DFT results

bare NiSi(010), in the setting Pnma, whose b is the shortest axis, surface Ni atom (bonded to H and 4 Si, and to Si of the adsorbate; 0.2 Å above the adsorbate-free surface's top heavy atom) beside intact adsorbed SiH2(NMe2)2, coverage 0.89 per nm²; PBEsol ΔSCF on r²SCAN+rVV10 geometries (remark: its lab check passed, but had no case like this; the thin slab distorts; the surface is metastable, as it has a lower form); E_B(Ni 2p3/2) − E_B(substrate Ni 2p3/2): -0.04 eV